r²SCAN run on monoclinic PbSn2ZnS4 [Cm, No. 8], -3% biaxial strain parallel to (100) finished: energy relative to the unstrained cell = 7.628 meV/atom, mean in-plane stress, positive in tension = -1.622 GPa
rigid-ion Morse (force field) run on cubic ordered Ba0.75Sr0.25O [Pm-3m, No. 221], [110]–[001] shear strain: +4.5% finished: energy relative to the unstrained cell = 2.405 meV/atom, shear stress = 0.860 GPa
WC run on trigonal CdZn3Se3Te [P3m1, No. 156], uniaxial strain ∥ [11-20]: +1.5% finished: energy relative to the unstrained cell = 0.724 meV/atom, uniaxial stress, positive in tension = 0.681 GPa
r²SCAN+D4 run on monoclinic Ga3AlPSb3 [Cm, No. 8], (010)-plane biaxial strain: +2%, cell clamped out of plane finished: energy relative to the unstrained cell = 9.692 meV/atom, mean in-plane stress, positive in tension = 2.825 GPa
GGA-PBEsol run on cubic ZrRu2Si [Fm-3m, No. 225], -3% strain along the [001] axis, no transverse cell relaxation finished: energy relative to the unstrained cell = 18.74 meV/atom, uniaxial stress, positive in tension = -14.25 GPa
SevenNet-0 (machine-learned potential) run on L21 TaCo2Al, uniaxial strain ∥ [110]: -2.25% finished: energy relative to the unstrained cell = -0.230 meV/atom, uniaxial stress, positive in tension = -0.564 GPa
PET-OMAD-S (machine-learned potential) run on monoclinic Ta4NbW [C2/m, No. 12], +0.8% biaxial strain parallel to (010) finished: energy relative to the unstrained cell = 1.179 meV/atom, mean in-plane stress, positive in tension = 1.410 GPa
GGA-PBEsol run on tetragonal SnSi2Ge3 [I-4m2, No. 119], uniaxial strain ∥ [001]: +2% finished: energy relative to the unstrained cell = 2.636 meV/atom, uniaxial stress, positive in tension = 1.837 GPa
r²SCAN+D3(BJ) run on NiO2 [P63mc], +1.5% biaxial strain in the (0001) plane finished: energy relative to the unstrained cell = 6.125 meV/atom, mean in-plane stress, positive in tension = 6.615 GPa
OFR2 run on ZnTe [F-43m], +0.75% shear strain between [110] and [001] finished: energy relative to the unstrained cell = 0.355 meV/atom, shear stress = 0.244 GPa
LDA run on tetragonal LiBeAs [P4/nmm, No. 129], -3% biaxial strain parallel to (100) finished: energy relative to the unstrained cell = 13.21 meV/atom, mean in-plane stress, positive in tension = -5.420 GPa
SOGGA11 run on CaSnTe2 [P4/mmm], -4.5% biaxial strain in the (001) plane finished: energy relative to the unstrained cell = 64.44 meV/atom, mean in-plane stress, positive in tension = -7.936 GPa